compound; space group; case; theory; result
HfSn2GeAs4; Cm; -; DFT-PBEsol; ΔHf 0.04 eV atom⁻¹
Sn2Ge2Se3Te3; Cm; -; DFT (LDA); D(E) averaged from about 0.2 eV below to about 0.2 eV above EF 0.397 states/eV per atom
Bi5SbSeTe8; -; two-dimensional crystal, biaxial in-plane strain ε = +2%; DFT-PBE; calculated band gap 0.55 eV
Sc3InN4 (scandium indium nitride); P21/m; under uniaxial strain of +1.5% in the [100] direction; SCAN; calculated lowest direct band-gap energy E_dir 1.274 eV
TaMo3C4 (tantalum molybdenum carbide); Pm-3m; -; rVV10; calculated band gap 0.00 eV
Li2VSe2; Fmm2; -; DFT-PBEsol; V/N 20.2 Å³/atom
SnSiO4; P21; -; MACE-MPA-0 (machine-learned potential); ΔHf -2.23 eV atom⁻¹
GaIn3Se2S2; P3m1; (0001) in-plane biaxial strain of -2%; r2SCAN+rVV10; lowest zone-centre optic mode frequency (negative when imaginary) 19.66 cm⁻¹